Ag5Au2Al [Pbam], element: Au | r2SCAN, initial state alone | average Au 4f7/2 binding energy in the initial-state approximation 84.44 eV | range of initial-state Au 4f7/2 binding energies across sites 0.00 eV